Within TASK on r2SCAN geometries, anatase TiO2 (I41/amd) doped with Sn on 3.12% of the Ti sites (9.1×10²⁰ cm⁻³) (without spin-orbit coupling, periodic arrangement of neutral dopant atoms, undoped bulk r2SCAN cell dimensions) (remark: the same calculation in HSE06 missed its lab check) is found to have a computed change in Eg with doping (host-like valence edge to host-like conduction edge) of 0.055 eV.
Within harmonic transition-state theory on r2SCAN+rVV10//rev-vdW-DF2, the reaction N2H4* → NH2NH* + H* on Ru(0001) precovered with 5.9 O per nm² (1.02 nm² cell) (remark: the same calculation in rev-vdW-DF2 missed its lab check on clean surfaces' barriers; any barrier to entering the layer is left out) is found to have a log10 of the reactive sticking coefficient at 300 °C, neglecting site blocking by the layer of 0.0.
Within harmonic transition-state theory on RPBE//rev-vdW-DF2, Al(CH3)2ClI* → Al(CH3)2Cl* + I* on Al/Cu-terminated θ-CuAl2(101) is found to have a log10(kf/s⁻¹) at 200 °C of 10.3, a log10(kf/s⁻¹) at 300 °C of 10.8, a log10(kf/s⁻¹) at 400 °C of 11.1 and a base-10 logarithm of the per-site reverse rate constant in s⁻¹ at 300 °C and unit coverages of 7.1.
Pt_{Hf} in hafnium zirconium oxide HfZrO4 in Cmmm (using elemental reference phases for the atomic chemical potentials) was studied in HSE06 (remark: a hybrid suits this metal reservoir poorly; not checked against measurements), where its defect formation energy of the -2 charge state for EF at the valence band edge equals 16.48 eV and its defect formation energy of the -4 charge state for EF at the valence band edge equals 24.43 eV.
Within r²SCAN, O diffusing along a symmetric Σ5 (310)[001] tilt boundary in BCC niobium (remark: this method missed its lab check) is found to have an Em of interstitial O along [001] of 0.48 eV and an Em of interstitial O along [1-30] of 0.48 eV.
Si in P63/mmc (hexagonal-diamond structure, in shear on (0001) along [2-1-10], other stresses relaxed) was studied in r²SCAN, where its stored elastic energy under 1.4% shear deformation equals 0.7 meV/atom, its stored elastic energy under 3.5% shear deformation equals 4.2 meV/atom, its stored elastic energy under 7% shear deformation equals 16.6 meV/atom, its stored elastic energy under 10.5% shear deformation equals 37.3 meV/atom, its stored elastic energy under 14% shear deformation equals 65.7 meV/atom and its stored elastic energy under 17.5% shear deformation equals 101.3 meV/atom.
Sn diffusion via vacancies in tantalum aluminum carbide Ta2AlC in P63/mmc (on the Al sublattice, in a pair with one Al vacancy) was studied in PBEsol on r2SCAN geometries (remark: not checked against measurements), where its solute–vacancy binding energy (positive = attractive) equals 0.28 eV.
amorphous indium tantalum oxide (In:Ta = 5:1 in atomic ratio) with interstitial hydrogen was studied in HISS (remark: a learned potential made the glass; not checked against measurements; single trapped electrons weren't searched, and may be lower in hybrids), where its standard deviation over sites of the (+1/-1) transition level (only hydride configurations counted for charge -1) equals 0.24 eV.